We ran LDA on In5P4As [R3m] and found that its computed band gap is 0.20 eV.